Computed values

Within HSE06 on r2SCAN geometries, an O atom (bonded to 2 In and 1 Ga at 1.85 to 2.10 Å) in amorphous InGaZnO4 (a-InGaZnO4) (undefected host, quenched structure no. 2) (remark: such values missed their lab check; a learned potential made the glass) is found to have a ¹⁷O quadrupole coupling constant (C_Q) of 5.66 MHz.